First-principles data

crystal; space group; case; method; remark; a_iso for technetium-99 [MHz]; technetium-99 anisotropic hyperfine coupling b (A∥ = a + 2b) [MHz]
rutile titania; P42/mnm, #136; Tc substitutional on Ti (Tc_Ti), charge -1, spin 1, about D2h symmetry, nucleus: Tc with 6 O at 2.00 to 2.05 Å, part of the defect and with the most spin; r²SCAN on HSE06 geometries; "transition-metal guests' couplings missed their lab check; the orbital term is left out, and may be large"; -383; 47.5